{"compound": "SiSn", "space_group": "P-6m2", "method": "DFT (PBEsol)", "remark": "doubtful: the gap is so narrow that the bands may be crossed or inverted", "calculated lowest direct bandgap [eV]": 0.097}
{"compound": "TiIrAl2", "space_group": "I-4m2", "method": "DFT (PBEsol)", "average DOS within approximately ±0.2 eV of the Fermi level [states/eV per atom]": 0.460, "average vF [10⁵ m/s]": 4.396, "GH [GPa]": 71.47, "aggregate Young's modulus Y (VRH) [GPa]": 188.8, "elastic constant C11 [GPa]": 240.3, "elastic constant C12 [GPa]": 145.0}